Computed values

GeBiSbSe4 [Cm] was studied in sX-LDA (remark: doubtful: it includes the strain energy of another functional's geometry), where its energy relative to the Pm ordering with 67% unlike pairs equals 3.259 meV atom⁻¹.

AsGa2InNP [Pm] (ordered Pm structure with 56% unlike-atom pairs) was studied in HSE (remark: doubtful: it includes the strain energy of another functional's geometry), where its energy relative to the Pm ordering with 67% unlike pairs equals -1.143 meV atom⁻¹.